| Crystal | Theory | Remark | Result |
|---|---|---|---|
| AlCl₃ + CH₃CH₂OH → Al(CH₃CH₂O)Cl₂ + HCl (gas-phase protonolysis) | PBE0-D3(BJ)//ωB97X-D3(BJ) | - | H(products) − H(reactants) at 298 K 17.4 kJ mol⁻¹ |
| GeCl₂F₂ + HF → GeClF₃ + HCl (gas-phase protonolysis) | CCSD(T)//ωB97X-D3(BJ) | - | H(products) − H(reactants) at 298 K 4.1 kJ mol⁻¹ |
| SnCl₂ + CH₃SH → Sn(CH₃S)Cl + HCl (gas-phase protonolysis) | PBE0-D3(BJ)//ωB97X-D3(BJ) | - | H(products) − H(reactants) at 298 K 29.6 kJ mol⁻¹ |
| BCl(CH₂CH₃)₂ + Zn(C₂H₅)₂ → B(CH₂CH₃)₃ + Zn(C₂H₅)Cl (gas-phase ligand exchange) | ωB97M-V//ωB97X-D3(BJ) | not checked against measurements | H(products) − H(reactants) at 298 K -73.7 kJ mol⁻¹; Δ_rG(100 °C, 1 bar) -66.1 kJ mol⁻¹; Δ_rG(200 °C, 1 bar) -64.2 kJ mol⁻¹; Δ_rG(300 °C, 1 bar) -62.2 kJ mol⁻¹; Δ_rG(400 °C, 1 bar) -60.2 kJ mol⁻¹ |